DFT results

| formula | space group | system | theory | remark | formation energy [eV] |
|---|---|---|---|---|---|
| magnesium platinum germanide (Mg3Pt12Ge) | No. 123 | neutral Ge-on-Pt antisite (site 2 of 5), 32-atom cell, from the pure elements | PET-OMAD-S (machine-learned potential) | - | 0.43 |
| Li2NiCuO4 | P2/m | neutral O vacancy (3-fold site), 32-atom cell, from the pure elements | HSE06 | doubtful: it includes the strain energy of another functional's geometry | -0.04 |
| Ca2SnBiO6 | R3 | neutral Bi-on-Ca antisite (site 1 of 2), 30-atom cell, from the pure elements | r2SCAN+SOC | - | 4.29 |
| WMo3S2Te6 | No. 8 | neutral Mo-on-Te antisite (site 2 of 6), 24-atom cell, from the pure elements | PET-OMat-S (machine-learned potential) | doubtful: it includes the strain energy of another functional's geometry | 3.90 |
| titanium tin platinum selenide (TiSn2Pt2Se10) | No. 156 | neutral interstitial Li, 45-atom cell, from the pure elements | SOGGA | doubtful: it includes the strain energy of another functional's geometry | -1.61 |
| silver bismuth telluride (Ag5BiTe6) | No. 12 | neutral Te-on-Ag antisite (site 1 of 3), 36-atom cell, from the pure elements | r2SCAN+SOC | doubtful: it includes the strain energy of another functional's geometry | 0.20 |
| Sc-Ag-Bi compound Sc6Ag5Bi | No. 71 | neutral Sc-site vacancy (next to 7 Ag, 1 Bi and 6 Sc), 24-atom cell, from the pure elements | r²SCAN | - | 1.42 |
| ordered Cd0.5Hg0.5Te | No. 152 | neutral interstitial Cu, 36-atom cell, from the pure elements | r2SCAN+D3(BJ) | - | 1.22 |
| cadmium zinc sulfide (Cd2ZnS3) | No. 8 | neutral S-site vacancy (site 3 of 6), 36-atom cell, from the pure elements | BEEF-vdW | - | 2.48 |
| ZrTa2Pt2Se10 | P3m1 | neutral Cu interstitial, 45-atom cell, from the pure elements | HSE06+D3(BJ) | doubtful: it includes the strain energy of another functional's geometry | -0.55 |
| barium lanthanum silver sulfide (BaLaAgS3) | No. 11 | neutral La-site vacancy, 24-atom cell, from the pure elements | PET-OMat-S (machine-learned potential) | - | 7.80 |
| BaAgO2 | P4/mmm | neutral Ag vacancy, 32-atom cell, from the pure elements | WC | doubtful: it includes the strain energy of another functional's geometry | 1.10 |